DFT results

wurtzite GaN in P63mc, Ge on Ga's site next to Li on Ga's site, charge +1, spin 1, about C1 symmetry, nucleus: Ga with 4 N at 1.93 to 1.95 Å, 1.95 Å from the atom with the most spin by HSE -> quadrupole coupling eQVzz/h of ⁶⁹Ga 14.8 MHz, field-gradient asymmetry η 0.22, net spin on the atom (in its Voronoi cell) -0.005 electrons, net s spin on the atom (in its PAW sphere) -0.006 electrons, net p spin on the atom (in its PAW sphere) -0.009 electrons, net d spin on the atom (in its PAW sphere) 0.009 electrons